DFT results

* W3TiN4 in Imm2, #44, (100) surface, 4.3 Å film: PBEsol electronic density of states near the Fermi level (within about 0.2 eV) 0.851 states/eV per atom
* In5Sn in R32, (10-10) surface, 9.9 Å film: PBEsol (remark: doubtful) electronic density of states near the Fermi level (within about 0.2 eV) 0.406 states/eV per atom
* Al4NiRh2Ru in P4mm, #99, (110) surface, 8.4 Å film: PBEsol electronic density of states near the Fermi level (within about 0.2 eV) 0.459 states/eV per atom
* Al5PdY3 in P-62m, #189, (10-10) surface, 12.1 Å film: SOGGA electronic density of states near the Fermi level (within about 0.2 eV) 0.697 states/eV per atom